Computed values

Crystal & System & Functional & Remark & Result \\
\hline
bare (111)-oriented copper surface & surface Cu atom (bonded to 9 Cu, and to I of the adsorbate; level with the adsorbate-free surface's top heavy atom; one of 5 alike) beside reacted SiH2I2 (split into H2ISi (on Cu) and I (on Cu)), adsorbed at an areal density of 1.14/nm² & r²SCAN+rVV10 & other products may be lower & d_min(Cu–Cu) 2.50 Å; length of the longest copper–copper bond 2.59 Å; Cu–I(ads) bond length 2.67 Å \\
fluorine-doped silicate glass (SiOF) with 7 at% F (Si36F8O68 supercell) & reaction Si-O + HCl → Si-Cl + H-O of one molecule with one Si-O bond, local geometry of one site selected for a low transition state: Si–O 1.62 Å, Si–O–Si 131°, 4 O nearest neighbours at the attacked Si, 2 Si at the leaving O & r²SCAN on r²SCAN+rVV10 geometries & barely checked against measurements; the glass is a bond-switching model; probably about 0.2 eV too low, to judge by coupled cluster on molecules; leaves out any barrier to the bond's final parting; a higher saddle may lie on the way & transition-state energy relative to the gas-phase molecule and pristine glass 1.09 eV; activation energy Ea from the lowest-energy pre-reaction state at the bond 1.20 eV \\
gas-phase dissociation SiH3(dmae) → SiH3 + dmae & dmae: 2-dimethylaminoethoxo & PBE0-D3(BJ)//ωB97X-D3(BJ) & not checked against measurements & bond dissociation energy D_0 4.39 eV \\
underdense amorphous InGaZnO4 of density 4.75 g/cm³ & O atom (bonded to 1 In, 1 Ga and 2 Zn; 2.89 Å from the defect) at interstitial H (charge -1; as a hydroxyl; nearest metals Ga at 2.5 Å, Zn at 2.5 Å, Ga at 2.9 Å, Zn at 2.9 Å and Zn at 3.2 Å) & LAK on r²SCAN geometries & such values missed their lab check; a learned potential made the glass; metals trap two of the electrons, and in HSE06 such forms are almost never as stable as charge +1; includes a lasting rearrangement of the glass & C_Q(¹⁷O) -2.64 MHz \\